{"compound": "GaP", "space_group": "F-43m", "system": "Zn on Ga's site at the antiphase boundary on (110), after sliding sideways from the ideal structure, charge -1, relative to its site in the bulk", "method": "HSE06 on r2SCAN geometries (VASP)", "remark": "not checked against measurements; the reference site may not be converged", "site energy at 0.9 Å from the fault center with 3 P and 1 Ga neighbors [eV]": 0.273, "E_seg (2.9 Å from the fault midplane, coordinated by 4 P) [eV]": -0.078}
{"compound": "CoTaB2", "space_group": "Pnma", "system": "relaxed using the r2SCAN functional, b the shortest axis and c the longest", "method": "DFT (r2SCAN)", "average Fermi velocity [×10⁵ m/s]": 2.37}
{"compound": "amorphous InGaZnO4 of low density (4.75 g/cm³)", "system": "O atom (bonded to 1 In, 1 Ga and 1 Zn; 3.20 Å from the defect) at an O vacancy holding one H (charge +1; as H on metal; the missing O was bonded to 1 Ga and 3 Zn; nearest metals Ga at 1.7 Å, Zn at 2.0 Å, Zn at 2.3 Å, Zn at 2.6 Å and Ga at 3.8 Å)", "method": "DFT (r2SCAN)", "remark": "not checked against measurements; a learned potential made the glass; without the cell's charged background, about 0.2 eV higher per unit of positive charge; with the core hole its sign may differ", "O 1s XPS binding energy shift (initial-state approximation) referenced to the mean of all O sites in the defect-free film [eV]": 0.14, "initial-state oxygen 1s core-electron binding energy minus that of the same atom without the defect [eV]": 0.23}
{"compound": "gaseous NbO2Cl", "system": "name: chlorodioxoniobium", "method": "ωB97M-V//ωB97X-D3(BJ)", "O 2p contribution to the hole orbital after ionisation without geometry relaxation [%]": 98, "r.m.s. radius of the orbital that loses an electron on vertical ionisation [Å]": 1.6}
{"compound": "the gas-phase reaction MoOF4 + SiH3NHSiH3 → MoO(N(SiH3)2)F3 + HF", "system": "second reactant: a molecular model of an imide bridge; surface modeled: silicon nitride", "method": "PBE0-D3(BJ)//ωB97X-D3(BJ)", "remark": "not checked against measurements", "heat of reaction ΔH at 298 K [kJ mol⁻¹]": 24.1}
{"compound": "a-In–Ga–Zn–O with cation ratio In:Ga:Zn = 4:2:3", "system": "O atom (bonded to 2 In and 1 Ga; 2.89 Å from the defect) at an O vacancy holding one H (charge -1; as H on metal; the missing O was bonded to 3 In; nearest metals In at 1.7 Å, In at 2.1 Å, In at 2.3 Å, Ga at 3.0 Å and Zn at 3.1 Å)", "method": "DFT (r2SCAN)", "remark": "such values missed their lab check; a learned potential made the glass; it may ionize in a larger cell; metals trap two of the electrons, and in HSE06 such forms are almost never as stable as charge +1", "oxygen-17 quadrupolar coupling C_Q [MHz]": 5.40, "quadrupole asymmetry parameter η": 0.35}
{"compound": "bare W(110) slab", "system": "C atom (bonded to 3 H and C) of intact adsorbed acetic acid, adsorbate coverage of 0.88 per nm²", "method": "r2SCAN ΔSCF on r2SCAN+rVV10 geometries", "remark": "not checked against measurements; at best metastable, as a reacted form is lower", "C 1s core-level shift relative to C bonded to 3 H and one C in gas-phase AcOH after adding the work function of the adsorbate-free surface [eV]": -1.84, "C 1s core-level shift in the initial-state approximation (referenced to C bonded to 3 H and C in gas-phase AcOH, with the pre-adsorption work function added) [eV]": 0.45, "screening contribution to the C 1s binding energy shift with respect to C bound to 3 H and C in gaseous AcOH (adsorbate-free surface work function added) [eV]": -2.29}
{"compound": "gas-phase dissociative ionization e⁻ + BMe3(NMe3) → BMe3 + NMe3⁺ + 2 e⁻", "method": "B2GP-PLYP-D3(BJ)//ωB97X-D3(BJ)", "remark": "not checked against measurements", "thermodynamic threshold energy at 0 K [eV]": 8.34}